{"compound": "ZnAg", "space_group": "No. 65", "method": "r²SCAN", "CIELAB lightness L*": 85, "a*": 5, "b* value": 1, "CIELAB chroma C*": 5}
{"compound": "Zr2Ru3Al", "space_group": "P4/mmm", "method": "r²SCAN", "CIELAB lightness L*": 76, "a*": -1, "b* value": 0.00, "CIELAB chroma C*": 1}
{"compound": "GaNi3Zr2", "space_group": "No. 194", "method": "r²SCAN", "CIELAB lightness L*": 82, "a*": -1, "b* value": 2, "CIELAB chroma C*": 2}
{"compound": "SmIr2Si2", "space_group": "I4/mmm", "method": "r²SCAN", "CIELAB lightness L*": 73, "a*": 4, "b* value": 2, "CIELAB chroma C*": 5}
{"compound": "GaCu5", "space_group": "No. 189", "method": "r²SCAN", "CIELAB lightness L*": 90, "a*": 2, "b* value": 13, "CIELAB chroma C*": 13}
{"compound": "ZnRuFeW", "space_group": "No. 216", "method": "r²SCAN", "CIELAB lightness L*": 79, "a*": 1, "b* value": -4, "CIELAB chroma C*": 4}
{"compound": "Sc4CO", "space_group": "No. 74", "method": "r²SCAN", "CIELAB lightness L*": 72, "a*": -4, "b* value": 18, "CIELAB chroma C*": 18}
{"compound": "AgPtBa4", "space_group": "No. 123", "method": "r²SCAN", "CIELAB lightness L*": 71, "a*": 14, "b* value": 49, "CIELAB chroma C*": 51}
{"compound": "InZr4N2", "space_group": "No. 63", "method": "r²SCAN", "CIELAB lightness L*": 75, "a*": 1, "b* value": 2, "CIELAB chroma C*": 2}
{"compound": "AgAuZn2", "space_group": "Fm-3m", "method": "r²SCAN", "CIELAB lightness L*": 84, "a*": 24, "b* value": 8, "CIELAB chroma C*": 25}
{"compound": "Ca2Au4In3", "space_group": "Cmce", "method": "r²SCAN", "CIELAB lightness L*": 88, "a*": 0.00, "b* value": 4, "CIELAB chroma C*": 4}
{"compound": "La2Pt3Al4Si2", "space_group": "Cmmm", "method": "r²SCAN", "CIELAB lightness L*": 76, "a*": 4, "b* value": 8, "CIELAB chroma C*": 9}
{"compound": "Pd2GeSi", "space_group": "No. 31", "method": "r²SCAN", "CIELAB lightness L*": 77, "a*": 0.00, "b* value": -1, "CIELAB chroma C*": 1}
{"compound": "Sc8SiAs3Te4", "space_group": "R-3m", "method": "r²SCAN", "CIELAB lightness L*": 66, "a*": 2, "b* value": 1, "CIELAB chroma C*": 2}
{"compound": "Al2Cu4Ba3", "space_group": "No. 12", "method": "r²SCAN", "CIELAB lightness L*": 81, "a*": -4, "b* value": 9, "CIELAB chroma C*": 10}
{"compound": "ZnRh2Co", "space_group": "No. 123", "method": "r²SCAN", "CIELAB lightness L*": 83, "a*": 1, "b* value": 0.00, "CIELAB chroma C*": 1}
{"compound": "Ti4SbN2S", "space_group": "No. 187", "method": "r²SCAN", "CIELAB lightness L*": 79, "a*": 0.00, "b* value": 4, "CIELAB chroma C*": 4}
{"compound": "InZn2La3", "space_group": "No. 123", "method": "r²SCAN", "CIELAB lightness L*": 83, "a*": -6, "b* value": 1, "CIELAB chroma C*": 6}
{"compound": "Sn2Pd9Ta", "space_group": "No. 123", "method": "r²SCAN", "CIELAB lightness L*": 84, "a*": -3, "b* value": 5, "CIELAB chroma C*": 6}
{"compound": "PtPd4Sc", "space_group": "No. 65", "method": "r²SCAN", "CIELAB lightness L*": 79, "a*": 0.00, "b* value": -4, "CIELAB chroma C*": 4}
{"compound": "Au2PdCa5", "space_group": "No. 55", "method": "r²SCAN", "CIELAB lightness L*": 86, "a*": -1, "b* value": 8, "CIELAB chroma C*": 8}
{"compound": "Pd14GaSn", "space_group": "P4/mmm", "method": "r²SCAN", "CIELAB lightness L*": 84, "a*": 2, "b* value": 4, "CIELAB chroma C*": 5}
{"compound": "Rh2TiHf", "space_group": "No. 123", "method": "r²SCAN", "CIELAB lightness L*": 78, "a*": 0.00, "b* value": 7, "CIELAB chroma C*": 7}
{"compound": "CuS2", "space_group": "No. 166", "method": "r²SCAN", "CIELAB lightness L*": 68, "a*": 15, "b* value": 34, "CIELAB chroma C*": 37}